Simulation summary

We ran transition-state theory on r2SCAN+rVV10 (no better than guessing on published processes) on the initial uptake of bis(tert-butylimido)bis(dimethylamido)molybdenum after the inhibitor butanal (100 Pa; a full layer wherever it stays) on bare TiN(100) versus amorphous SiO2 with 4.1 OH per nm² (precursor at 10 Pa) (remark: this method missed its lab check on sticking probabilities; first steps on ideal surfaces, not a film's selectivity; one patch of a glass that a learned potential made; the slab has a lower form; this approach missed its lab check on selectivity; uptake on SiO2 may be too high; uptake on TiN(100) is rough) and found that its decimal log of the ratio of uptake rates on TiN(100) and on SiO2 at 150 °C is -57.0, its decimal log of the ratio of uptake rates on TiN(100) and on SiO2 at 250 °C is -48.3 and its decimal log of the ratio of uptake rates on TiN(100) and on SiO2 at 350 °C is -42.3.